DFT results

Formula; System; Functional; Remark; Energy relative to the polar Pca21 phase [meV per formula unit]
antipolar orthorhombic (Pbca) Hf0.25Zr0.75O2 doped with 6.25 cat.% Gd, charge-compensated by oxygen vacancies on 1.56% of the O sites; fully relaxed, single Zr23Hf7Gd2O63 SQS; HSE06 on r2SCAN+rVV10 geometries; not checked against measurements; -4.7
C-doped tetragonal (P42/nmc) ZrO2 with C on 1.56% of anion sites and charge-compensating O vacancies on 1.56% of O sites; Zr32CO62 periodic cell, no epitaxial constraint, relaxed lattice; PBEsol; the same calculation in r2SCAN+rVV10 missed its lab check; 2.3
tetragonal (P42/nmc) Hf0.75Zr0.25O2 doped with 6.25 at.% Ti (cation basis); fully relaxed, single Hf23Zr7Ti2O64 SQS; HSE06 on r2SCAN+rVV10 geometries; the same calculation in r2SCAN+rVV10 missed its lab check; 43.9
N/H anion-site codoped P21/c monoclinic HfO2 at 3.12% and 3.12% of anion sites respectively; Hf32O60N2H2 periodic cell, no epitaxial constraint, relaxed lattice; HSE06 on r2SCAN+rVV10 geometries; not checked against measurements; -86.7